Calculated properties

Task: estimate the PBEsol+D3 result for tetragonal RbMg2AsSe [I-4m2, no. 119] (-1.5% biaxial strain in the (001) plane).
Answer: computed smallest direct gap 0.859 eV

Task: estimate the PET-OMat-S (machine-learned potential) result for Cu3Co2Ni [P-3m1].
Answer: V/N 11.3 Å^3/atom

Q: What does PET-OMat-S (machine-learned potential) give for Ru2Ir5Co5 [P3m1]?
A: The V/N is 13.1 Å^3/atom.

Task: estimate the optB88-vdW result for BaSrZr2O6 [Cmmm] (remark: doubtful: it includes the strain energy of another functional's geometry).
Answer: relative energy vs. the Pmm2 polymorph -5.07 meV/atom

Task: estimate the HSE06@PBE result for LiBiPb2O6 [R3] (-0.5% biaxial strain in the (0001) plane) (remark: doubtful: the step to a band edge, which was taken from another method's bands, may not hold here).
Answer: computed E_gap 1.41 eV

Task: estimate the HSE06 hybrid DFT result for cubic CaVO3 (remark: doubtful).
Answer: net magnetic moment μ 0.20 Bohr magnetons per atom

Task: estimate the DFT (PBE) result for Be2Ge [Fm-3m] (+0.75% biaxial strain in the (110) plane).
Answer: computed E_gap 0.00 eV

Q: What does DFT (PBE) give for trigonal Hf3TaNb2C6 [P-3m1, no. 164] (-1.2% biaxial strain in the (11-20) plane)?
A: The strain perpendicular to the (11-20) plane is 0.642 %.

Task: estimate the DFT-LDA result for beta-SrSi2 [I41/amd].
Answer: D(E) averaged from about 0.2 eV below to about 0.2 eV above EF 0.268 states/eV per atom

Task: estimate the DFT-LDA result for Y3In5N8 [Cmm2] (+1.2% biaxial strain in the (001) plane).
Answer: longest N–neighbour distance in the first coordination sphere 2.443 angstrom and strain perpendicular to the (001) plane -0.724 %

Task: estimate the r2SCAN meta-GGA result for orthorhombic TaW2 [Fmmm, no. 69] (+1.5% biaxial strain in the (001) plane, other dimensions held).
Answer: softest optical mode frequency at q = 0 (negative if unstable) 120.1 cm-1

Task: estimate the DFT (PBEsol) result for monoclinic Ag3VO4 (-0.75% biaxial strain in the (001) plane) (remark: doubtful).
Answer: CBM effective mass 1.24 m_0

Task: estimate the PBE0@PBE result for rhombohedral Ga2SeS [R3m, no. 160].
Answer: computed E_gap 2.45 eV

Task: estimate the DFT (PBE) result for NaBiTi2O6 [P4mm].
Answer: incompressibility 62 GPa

Task: estimate the r2SCAN meta-GGA result for TaNbC2 [P3m1] (on the lattice of TaNbN2).
Answer: D(E) averaged from about 0.4 eV below to about 0.4 eV above EF 0.610 states/eV per atom

Q: What does DFT (PBEsol) give for a two-dimensional crystal of GeSe (-1.6% uniaxial strain in its plane, at right angles to a shortest lattice vector)?
A: The hole effective mass (harmonic mean over directions) is 0.273 m_0.